DFT results

C1 Hf2 N4(112̄0) surface [No. 164], d_slab = 5.3 Å
functional: HSE06
theoretical minimum direct band gap: 2.857 eV